Compound	System	Functional	Remark	In 1s BE shift (initial state only) vs. mean In BE of the defect-free film [eV]	ΔEB(In 1s, initial state) with respect to the same site in the defect-free cell [eV]
amorphous In-Ga-Zn oxide (In:Ga:Zn = 3:1:1)	In atom (bonded to 5 O; 3.70 Å from the defect) at an O vacancy holding one H (charge -1; as H on metal; the missing O was bonded to 2 In and 2 Zn; nearest metals Zn at 1.9 Å, In at 2.2 Å, In at 2.3 Å, Zn at 2.3 Å and Zn at 3.0 Å)	DFT-r2SCAN	not checked against measurements; a learned potential made the glass; it may ionize in a larger cell; metals trap two of the electrons, and in HSE06 such forms are almost never as stable as charge +1; without the cell's charged background, about 0.2 eV higher per unit of positive charge; with the core hole its sign may differ	-0.09	-0.17
amorphous indium gallium oxide with an atomic In:Ga ratio of 3:1	In atom (bonded to 6 O; 3.14 Å from the defect) at interstitial H (charge -1; as a hydroxyl; nearest metals In at 2.5 Å, Ga at 2.7 Å, In at 2.8 Å, In at 2.8 Å and In at 3.1 Å)	DFT-r2SCAN	not checked against measurements; a learned potential made the glass; metals trap two of the electrons, and in HSE06 such forms are almost never as stable as charge +1; without the cell's charged background, about 0.2 eV higher per unit of positive charge; with the core hole its sign may differ	0.38	0.04
amorphous In-Zn oxide (In:Zn = 2:1)	In atom (bonded to 5 O; 3.36 Å from the defect) at an O vacancy (charge 0; the missing O was bonded to 3 In; nearest metals In at 1.3 Å, In at 1.7 Å, In at 3.4 Å, Zn at 3.5 Å and In at 3.5 Å)	DFT-r2SCAN	not checked against measurements; a learned potential made the glass; the structure isn't a minimum in HSE06; it may ionize in a larger cell; includes a lasting rearrangement of the glass; with the core hole its sign may differ	-0.17	-0.03
amorphous In2O3	In atom (bonded to 6 O; 3.22 Å from the defect) at an O vacancy holding two H (charge 0; as two H on metals; the missing O was bonded to 3 In; nearest metals In at 2.2 Å, In at 2.3 Å, In at 2.4 Å, In at 3.2 Å and In at 3.2 Å)	DFT-r2SCAN	not checked against measurements; a learned potential made the glass; with the core hole its sign may differ	-0.12	0.05
amorphous indium gallium oxide with an atomic In:Ga ratio of 1:5	In atom (bonded to 6 O; 2.94 Å from the defect) at interstitial H (charge +1; as a hydroxyl; nearest metals Ga at 2.3 Å, In at 2.6 Å, Ga at 2.7 Å, In at 2.9 Å and In at 2.9 Å)	DFT-r2SCAN	not checked against measurements; a learned potential made the glass; without the cell's charged background, about 0.2 eV higher per unit of positive charge; with the core hole its sign may differ	0.52	0.37
In-Ga-Zn oxide (amorphous, 1:3:6 metal atomic ratio)	In atom (bonded to 5 O; 3.47 Å from the defect) at interstitial H (charge +1; as a hydroxyl; nearest metals Zn at 2.3 Å, Ga at 2.5 Å, Ga at 2.6 Å, Zn at 2.7 Å and Ga at 3.1 Å)	DFT-r2SCAN	not checked against measurements; a learned potential made the glass; without the cell's charged background, about 0.2 eV higher per unit of positive charge; with the core hole its sign may differ	0.54	0.09
In-Ga-Zn oxide (amorphous, 2:3:1 metal atomic ratio)	In atom (with a share of the trapped electrons; neighbours O at 2.14, 2.15, 2.19 and 2.23 Å; nearest metal In at 2.92 Å; 2.05 Å from the defect) at an O vacancy holding one H (charge -1; as H on metal; the missing O was bonded to 2 In and 2 Ga; nearest metals In at 1.6 Å, In at 2.1 Å, Ga at 2.2 Å, Ga at 2.3 Å and Zn at 3.4 Å)	DFT-r2SCAN	not checked against measurements; a learned potential made the glass; metals trap two of the electrons, and in HSE06 such forms are almost never as stable as charge +1; without the cell's charged background, about 0.2 eV higher per unit of positive charge; with the core hole its sign may differ	-0.05	-0.13
amorphous In-Zn oxide (In:Zn = 5:1)	In atom (bonded to 5 O; 3.12 Å from the defect) at interstitial H (charge -1; as H on metal; nearest metals In at 1.8 Å, In at 2.3 Å, In at 2.5 Å, In at 3.1 Å and In at 3.1 Å)	DFT-r2SCAN	not checked against measurements; a learned potential made the glass; usually not the lowest form at this charge; includes a lasting rearrangement of the glass; without the cell's charged background, about 0.2 eV higher per unit of positive charge; with the core hole its sign may differ	0.15	-0.15
amorphous In-Ga oxide (In:Ga = 1:1)	In atom (bonded to 5 O; to 6 O without the defect; 2.63 Å from the defect) at an O vacancy (charge 0; the missing O was bonded to 3 In and 1 Ga; nearest metals Ga at 1.6 Å, In at 2.1 Å, In at 2.3 Å, In at 2.6 Å and In at 3.2 Å)	DFT-r2SCAN	not checked against measurements; a learned potential made the glass; with the core hole its sign may differ	0.07	0.05
In-Ga-Zn oxide (amorphous, 3:2:1 metal atomic ratio)	In atom (with a share of the trapped electrons; neighbours O at 2.11, 2.12, 2.21, 2.48 and 2.48 Å; nearest metal In at 3.02 Å; 4.49 Å from the defect) at an O vacancy holding one H (charge -1; as H on metal; the missing O was bonded to 2 In, 1 Ga and 1 Zn; nearest metals Zn at 1.8 Å, Ga at 2.0 Å, In at 2.2 Å, In at 2.6 Å and In at 3.3 Å)	DFT-r2SCAN	not checked against measurements; a learned potential made the glass; it may ionize in a larger cell; metals trap two of the electrons, and in HSE06 such forms are almost never as stable as charge +1; includes a lasting rearrangement of the glass; without the cell's charged background, about 0.2 eV higher per unit of positive charge; with the core hole its sign may differ	0.11	0.44
amorphous In-Ga-Zn oxide (In:Ga:Zn = 2:1:3)	In atom (bonded to 5 O; to 6 O without the defect; 3.33 Å from the defect) at interstitial H (charge +1; as a hydroxyl; nearest metals In at 2.6 Å, Ga at 2.6 Å, In at 2.7 Å, In at 3.1 Å and In at 3.2 Å)	DFT-r2SCAN	not checked against measurements; a learned potential made the glass; includes a lasting rearrangement of the glass; without the cell's charged background, about 0.2 eV higher per unit of positive charge; with the core hole its sign may differ	-0.01	-0.15
amorphous indium gallium oxide with an atomic In:Ga ratio of 1:2	In atom (bonded to 5 O; to 6 O without the defect; 2.30 Å from the defect) at an O vacancy with one H 2.7 Å away (charge -1; as H on metal; the missing O was bonded to 1 In and 2 Ga; the metals nearest to the vacant site are Ga at 0.8 Å, In at 2.3 Å, Ga at 2.8 Å, Ga at 3.2 Å and Ga at 3.5 Å)	DFT-r2SCAN	not checked against measurements; a learned potential made the glass; metals trap two of the electrons, and in HSE06 such forms are almost never as stable as charge +1; without the cell's charged background, about 0.2 eV higher per unit of positive charge; with the core hole its sign may differ	-0.36	0.29
In-Ga-Zn oxide (amorphous, 10:1:1 metal atomic ratio)	In atom (bonded to 6 O; 2.73 Å from the defect) at two interstitial H from a split H2 (charge 0; as one H on metal and a hydroxyl; the metals nearest to either H are In at 1.9 Å, In at 2.0 Å, In at 2.5 Å, In at 2.6 Å and In at 2.7 Å)	DFT-r2SCAN	not checked against measurements; a learned potential made the glass; with the core hole its sign may differ	-0.07	0.39
amorphous indium gallium oxide with an atomic In:Ga ratio of 2:1	In atom (bonded to 5 O; 2.54 Å from the defect) at interstitial H (charge +1; as a hydroxyl; nearest metals In at 2.5 Å, In at 2.7 Å, Ga at 2.7 Å, In at 2.7 Å and In at 2.9 Å)	DFT-r2SCAN	not checked against measurements; a learned potential made the glass; without the cell's charged background, about 0.2 eV higher per unit of positive charge; with the core hole its sign may differ	-0.03	0.40
In-Ga-Zn oxide (amorphous, 2:1:1 metal atomic ratio)	In atom (bonded to 6 O; 3.57 Å from the defect) at interstitial H (charge -1; as H on metal; nearest metals Ga at 1.6 Å, In at 2.6 Å, Ga at 2.7 Å, Zn at 2.7 Å and Ga at 2.8 Å)	DFT-r2SCAN	not checked against measurements; a learned potential made the glass; usually not the lowest form at this charge; without the cell's charged background, about 0.2 eV higher per unit of positive charge; with the core hole its sign may differ	-0.16	-0.18
amorphous InGaZnO4 quenched at 3 K/ps	In atom (bonded to 5 O; 3.29 Å from the defect) at an O vacancy (charge +2; the missing O was bonded to 1 In and 1 Ga; nearest metals In at 2.3 Å, Zn at 2.9 Å, Ga at 3.1 Å, In at 3.2 Å and In at 3.3 Å)	DFT-r2SCAN	not checked against measurements; a learned potential made the glass; includes a lasting rearrangement of the glass; without the cell's charged background, about 0.2 eV higher per unit of positive charge; with the core hole its sign may differ	0.34	0.30